compound  functional  energy from the start [eV]
Si: silicon with 4 H added, structure d17113  r2SCAN  -0.30
SiO2: α-quartz with 1 N and 3 H added, in charge state +1, structure bfadc3  Ours   (PBEsol)  -1.23
SiC: 4H-SiC with 2 Al and 1 C added, and 3 Si removed, in charge state −2, structure 1c3fd0  Ours   (PBEsol)  -0.09
HfO2: monoclinic HfO2 with 1 Al and 1 H added, and 1 Hf and 2 O removed, structure 3c0f2b  Ours   (PBEsol)  0.05